Calculated properties

monoclinic LiFeW2O8 in C2/c, monoclinic; r²SCAN+U; hole effective mass mh* at 10° from the (001) normal 2.3 m_e; hole effective mass at 10° from the a axis 7.2 m_e; mh* (∥ b) 8.3 m_e
tetragonal Ti3MoMn4 in P4/mmm, tetragonal; r²SCAN; distance between the nearest molybdenum and manganese atoms 2.55 Å; distance between the nearest titanium and manganese atoms 2.59 Å
trigonal Ba2OBrF in P3m1, trigonal; r²SCAN+rVV10; computed band gap Eg 3.56 eV
monoclinic RbPuBr6 in C2/m, monoclinic; r²SCAN+rVV10 shifted to the HSE06 gap; RI (long-wavelength limit) 2.26; electronic dielectric constant 5.12; index of refraction n for 589 nm light 2.43; double refraction at long wavelengths 0.110; birefringence Δn at 589 nm 0.113; direct absorption onset at α = 1 μm⁻¹ 1.13 eV
orthorhombic Sr2BiSnSe5 in Cmc21, orthorhombic; r²SCAN+rVV10; Vzz(Bi) 19.2 ×10²¹ V/m²; quadrupole asymmetry parameter for bismuth 0.78; absolute value of eQV_zz/h at the bismuth nucleus 195 MHz; highest NQR transition frequency for Bi 30.9 MHz; Vzz(Sn) -11.8 ×10²¹ V/m²; quadrupole asymmetry parameter for tin 0.91
Ca2Pt2Zn3Ga in Cm; r²SCAN; lightness (L*) 83; redness (a*) 0.00; yellowness (b*) 10; CIELAB chroma 10
monoclinic Hf2Ti3Bi2 in C2/m, monoclinic; r²SCAN; bulk modulus 96 GPa
cubic NaRa4Bi3O12 in Im-3m, cubic; r²SCAN; ΔE_hull 0.0 meV/atom; cohesive energy (E_coh) 4.34 eV per atom; volumetric mass density 8.91 g/cm3; spin-orbit-corrected formation energy per atom -1.874 eV per atom
tetragonal NiPt2Zn3 in P4/mmm, tetragonal; r²SCAN; Re(ε) at 633 nm -7.1; optical dielectric constant (imaginary part, 633 nm) 15
Fr2CoF6 in Fm-3m; HSE; maximum absolute site-projected moment within Co spheres 0.93 μ_B
tetragonal Ag3PO4 (silver phosphate) in I-42m, tetragonal; HSE; computed lowest direct bandgap 2.36 eV; bandgap calculated with spin–orbit coupling (SOC) 1.64 eV
cubic HfTi7N8 in Fm-3m, cubic; r²SCAN; DOS(EF) (with SOC) 0.43 per eV per atom; cohesion energy calculated with SO coupling 6.72 eV per atom